DFT results

O6 Sn2 Ti1 (space group P4$_{2}$/mnm, tetragonal) by hybrid DFT (HSE06) => calculated least direct gap 3.54 eV, calculated band gap with spin-orbit coupling 3.54 eV
Ge1 Y1 Zn1 (space group P6$_{3}$/mmc, hexagonal) by r2SCAN, from the Fermi surface => mean plasma frequency 2.62 eV
Ga3AlP4 (space group I-42m) by DD-r2SCANH with spin-orbit coupling => excess of the least direct gap over the band gap by DD-r2SCANH 0.04 eV
BSb (space group F-43m), gap: G0W0 by r2SCAN with the gap of G0W0 from r2SCAN, with independent particles => thickness for an optical density of 3 at 193 nm 31 nm, film's refractive index n at 193 nm 2.24, film's extinction coefficient k at 193 nm 3.26